Calculated properties

- gas-phase reaction WF5Br → WF5 + Br: ωB97M-V//PBE0-D3(BJ) bond dissociation enthalpy, ΔH_298 223.9 kJ/mol, Gibbs energy change on reaction at 298 K and 1 bar 177 kJ/mol, Gibbs energy change on reaction at 500 K and 1 bar 145 kJ/mol, Gibbs energy change on reaction at 700 K and 1 bar 114 kJ/mol
- gas-phase reaction Ni(CO)3(NH3) → Ni(CO)3 + NH3: r²SCAN-D4//PBE0-D3(BJ) (remark: this method missed its lab check) bond dissociation enthalpy, ΔH_298 78.7 kJ/mol
- the gas-phase reaction ZrCp2Br2 → ZrCp2Br + Br: ωB97M(2)//PBE0-D3(BJ) (remark: not checked against measurements) bond dissociation enthalpy, ΔH_298 364.6 kJ/mol
- the gas-phase reaction InI3 → InI2 + I: ωB97M-V//PBE0-D3(BJ) (remark: not checked against measurements) bond dissociation enthalpy, ΔH_298 238.6 kJ/mol, Gibbs energy change on reaction at 298 K and 1 bar 196 kJ/mol, Gibbs energy change on reaction at 500 K and 1 bar 165 kJ/mol, Gibbs energy change on reaction at 700 K and 1 bar 134 kJ/mol
- gas-phase reaction GaCpMe2 → GaCpMe + Me: PBE0-D3(BJ) (remark: not checked against measurements) bond dissociation enthalpy, ΔH_298 300.4 kJ/mol, reaction entropy ΔS_r (298 K, 1 bar) 165 J/(mol K)
- gas-phase reaction TaCl4(NEt2) → TaCl3(NEt2) + Cl: ωB97M(2)//PBE0-D3(BJ) bond dissociation enthalpy, ΔH_298 367.8 kJ/mol
- gas-phase reaction WCl3(NH2)3 → WCl2(NH2)3 + Cl: PBE0-D3(BJ) bond dissociation enthalpy, ΔH_298 230.9 kJ/mol, reaction entropy ΔS_r (298 K, 1 bar) 144 J/(mol K)
- gas-phase reaction AlH2(SiMe3) → AlH2 + SiMe3: ωB97M-V//PBE0-D3(BJ) (remark: not checked against measurements) bond dissociation enthalpy, ΔH_298 291.8 kJ/mol, Gibbs energy change on reaction at 298 K and 1 bar 249 kJ/mol, Gibbs energy change on reaction at 500 K and 1 bar 219 kJ/mol, Gibbs energy change on reaction at 700 K and 1 bar 190 kJ/mol
- the gas-phase reaction GeEtCl3 → GeCl3 + Et: ωB97M-V//PBE0-D3(BJ) bond dissociation enthalpy, ΔH_298 316.4 kJ/mol, Gibbs energy change on reaction at 298 K and 1 bar 260 kJ/mol, Gibbs energy change on reaction at 500 K and 1 bar 221 kJ/mol, Gibbs energy change on reaction at 700 K and 1 bar 182 kJ/mol
- gas-phase reaction AlMe3(NH2Me) → AlMe3 + MeNH2: ωB97M(2)//PBE0-D3(BJ) (remark: this method missed its lab check) bond dissociation enthalpy, ΔH_298 110.1 kJ/mol
- gas-phase reaction SiHEt3 → SiEt3 + H: ωB97M(2)//PBE0-D3(BJ) bond dissociation enthalpy, ΔH_298 395.7 kJ/mol
- gas-phase reaction Co(acnac)2 → Co(acnac) + acnac, acnac: 4-methylamino-3-penten-2-onato: r²SCAN-D4//PBE0-D3(BJ) (remark: not checked against measurements; a ground state's spin is unsure) bond dissociation enthalpy, ΔH_298 419.6 kJ/mol